First-principles data

Pt1 Rh2 Y5 (Fmmm, orthorhombic), neutral platinum-on-rhodium antisite defect (PtRh), 32-atom cell, chemical potentials of the pure elements
functional: r2SCAN+rVV10
defect formation energy: -0.9 eV